Calculated properties

CoRhAl2 (space group P4/mmm, tetragonal), (110) slab, 6.2 Å thick layer by DFT-PBE -> surface energy 1.98 J/m2
BiSbTe3 (space group R3m, rhombohedral), nanosheet, 2-layer-thick film by DFT-HSE06 (remark: doubtful) -> ionization potential 5.10 eV
Zr2Co2PSb (space group R3m, rhombohedral), (11-20) slab, 8.3 Å thick layer by DFT-PBEsol -> work function 3.86 eV
Ti3NbN4 (space group P4/mmm, tetragonal), (110) slab, 10.8 Å thick layer by DFT-PBEsol -> work function 3.01 eV
In5AsSb4 (space group I-4m2, tetragonal) by PET-MAD-S 1.6 (machine-learned potential) (remark: without LO-TO splitting) -> highest zone-center phonon 200 cm-1
CoAgAl (space group I4mm, tetragonal) by MACE-MPA-0 (machine-learned potential) -> volume 14.1 Å³/atom
Pb2SSe (space group R-3m, rhombohedral), phosphorus dopant on a sulfur site, with 25% phosphorus by DFT-PBEsol -> lattice constant a 4.214 Å, lattice constant c 20.73 Å, mean distance from the doped site to its 6 nearest neighbours 2.907 Å, change in volume per atom -1.462 %
Ge2RhVTe6, sheet by optB88-vdW (remark: doubtful: it includes the strain energy of another functional's geometry) -> formation energy -0.09 eV/atom
TaVRu2 (space group P4/mmm, tetragonal), (110) slab, 8.3 Å thick layer by DFT (LDA) (remark: doubtful: it includes the strain energy of another functional's geometry) -> surface energy 3.10 J/m2
BaSrF4 (space group R-3m), (11-20) surface, 4.3 Å film by DFT-PBE -> mean distance to the nearest neighbour 2.452 Å, distance between the film's outermost nuclei 2.321 Å, shortest distance between two atoms 2.410 Å
Ta2AsP (space group P-6m2), (11-20) surface, 8.4 Å film by DFT-PBE -> surface energy 2.20 J/m2
Ta3C2N (space group R32, rhombohedral) by LDA (VWN) -> density of states within about 0.4 eV of the Fermi level 0.614 states/eV per atom
Mg3InPt4Zn4 (space group Pmm2, orthorhombic) by DFT-PBE -> density of states within about 0.4 eV of the Fermi level 0.298 states/eV per atom
FePbGeTaO6 (space group F-43m, cubic) by DFT-PBEsol -> density of states within about 0.4 eV of the Fermi level 0.289 states/eV per atom, spin polarisation near the Fermi level -10.22 %, largest spin moment on one atom 3.553 μB
Bi2TaNbO8 (space group Pm, monoclinic) by SevenNet-0 (machine-learned potential) -> formation energy -2.01 eV/atom
Ba3HfTi2O9 (space group Cmm2, orthorhombic), neutral vacant oxygen site (next to 2 Hf), 30-atom host supercell, chemical potentials taken from the elemental phases by DFT-r2SCAN (remark: doubtful: it includes the strain energy of another functional's geometry) -> formation energy 7.24 eV